| compound | space group | functional | volume [Å³/atom] |
|---|---|---|---|
| HoPaO4 | I41/amd | HSE06 | 12.6 |
| NiPb$_2$Bi$_2$ | P4bm | r²SCAN | 27.0 |
| Ti$_9$V$_{15}$O$_{56}$ | R3 | r2SCAN+U | 15.8 |
| Lu$_2$Si$_4$CN$_6$ | P2$_1$/c | r²SCAN | 11.4 |
| MgMo$_3$F$_{20}$ | P-3 | r2SCAN+U+rVV10 | 12.8 |
| Nb$_3$SiSe$_6$ | Pnma | r2SCAN+rVV10 | 21.7 |
| MgCoNi$_{12}$Si$_{11}$ | Pmm2 | r²SCAN | 12.1 |
| Ti$_3$VO$_6$ | Pc | r²SCAN | 10.3 |
| W$_3$Mo$_2$N$_6$ | P6$_3$/mcm | r²SCAN | 10.5 |
| Ba2MgMoO6 | Fm-3m | r²SCAN | 13.3 |
| Pd$_3$PtSb$_4$ | P6$_3$/mmc | r²SCAN | 20.7 |
| Cu$_2$ThTi$_2$O$_7$ | Cmcm | HSE06 | 12.5 |